Compound  Space group  System  Method  Remark  Result
Ti12BCSi4  P-62m  +1.6% biaxial strain in the (0001) plane, other dimensions held  PBE  -  nearest-neighbor distance averaged over all atoms 2.500 Å; minimum distance from Si to its nearest neighbors 2.663 Å; distance from Si to its farthest first-shell neighbor 2.684 Å
HfIn₃N₄  No. 221  -  PBEsol  -  bulk modulus B_0 182 GPa
Mg2STe  P3m1  -  PBEsol  -  second-order elastic constant C33 64.71 GPa; second-order elastic constant C44 12.00 GPa; Voigt-Reuss-Hill Poisson ratio ν_VRH 0.358; polycrystalline longitudinal sound velocity 4.444 km s⁻¹; speed of sound (shear waves, polycrystal) 2.092 km s⁻¹; Θ_D (elastic) 232.2 K
Co₂AlNi  No. 47  -  EAM (force field)  -  G_VRH 39.77 GPa; VRH-averaged elastic modulus E 106.3 GPa; Voigt-Reuss-Hill Poisson ratio ν_VRH 0.336; polycrystalline longitudinal sound velocity 4.835 km s⁻¹; speed of sound (shear waves, polycrystal) 2.404 km s⁻¹; Θ_D (elastic) 348.1 K
ZrSSe  -  sheet  r2SCAN  doubtful  CBM depth below vacuum 5.71 eV
MgAgP  No. 62  -  MACE-MPA-0 (machine-learned potential)  -  formation energy per atom -0.28 eV per atom
NbN  Fm-3m  -  PBEsol  -  mean density of states in a window of roughly ±0.2 eV centred on E_F 0.439 states/eV per atom; mean magnitude of the group velocity on the Fermi surface 8.746 10⁵ m/s
Hf₃ZrSe₈  -  sheet, +2.25% equibiaxial in-plane strain  WC  -  calculated direct band gap 0.749 eV
CrVP₂  No. 44  -  PBEsol  -  volume 12.5 A^3/atom
Ta₃Ir₃Ge₂Si  No. 174  -  PBEsol  -  volume 15.2 A^3/atom
Co2InSb  C2/m  -4.5% biaxial strain in the (100) plane, other dimensions held  PBEsol  -  nearest-neighbor distance averaged over all atoms 2.453 Å; minimum distance from Sb to its nearest neighbors 2.440 Å; distance from Sb to its farthest first-shell neighbor 2.557 Å
Ti₅Al₂C₃ MAX phase  -  (0001) plane strained biaxially by +3%, remaining dimensions unchanged  PBEsol  -  calculated electronic band gap 0.00 eV
TiGeO₄  No. 65  -  GW (G0W0@PBE)  -  calculated direct band gap 2.737 eV
InTe  -  sheet  PBE  -  ionization potential (IP) 5.42 eV
Cd₅Zn₃S₄Se₄  No. 8  -  PBEsol  -  electron effective mass m* 0.09 m0
AsVS2Se2  P3m1  -  PBE+D3(BJ)  -  mean density of states in a window of roughly ±0.2 eV centred on E_F 0.401 states/eV per atom; DOS spin polarization near E_F -24.23 %; largest local spin magnetic moment μ_spin 0.694 μ_B